Computed values

cubic Cl6 Na1 Rb2 Sc1 (space group Fm-3m, no. 225)
functional: GGA-PBEsol
remark: doubtful: two programs disagree under PBEsol
median of the optical transition energies: 9.143 eV

cubic Al1 Mg1 Nb1 O6 Sr1 (space group F-43m, no. 216)
functional: HSE06 hybrid DFT
median of the optical transition energies: 10.42 eV

tetragonal Bi1 Ca1 Mg2 N1 (space group P4/mmm, no. 123), at the lattice parameters of CaMg2NSb
functional: mTASK
median of the optical transition energies: 4.749 eV

tetragonal Cl1 Na2 O1 Rb1 (space group P4/mbm, no. 127)
functional: HSE06+BSE
median of the optical transition energies: 5.603 eV

hexagonal Li1 Sb1 Sr1 (space group P6_3/mmc, no. 194)
functional: HSE06+BSE
median of the optical transition energies: 3.006 eV

cubic Al1 Ba1 Hf1 Ir1 (space group F-43m, no. 216)
functional: HSE06+BSE
median of the optical transition energies: 2.103 eV

SnSe2 (space group Fd-3m)
functional: HSE06+BSE
median of the optical transition energies: 4.406 eV

tetragonal F4 Hg1 Sr1 (space group P4/mmm, no. 123)
functional: GGA-PBEsol
median of the optical transition energies: 10.70 eV

KNaLi2Se2 (space group P4mm)
functional: DFT-LDA
median of the optical transition energies: 5.524 eV

alpha-NaAlO2 (space group R-3m, no. 166)
functional: CAM-B3LYP
median of the optical transition energies: 17.97 eV

KCaSb (space group P4/nmm)
functional: r2SCAN meta-GGA
median of the optical transition energies: 3.800 eV

CsRbMgSe2 (space group I-4m2)
functional: AM05
median of the optical transition energies: 4.543 eV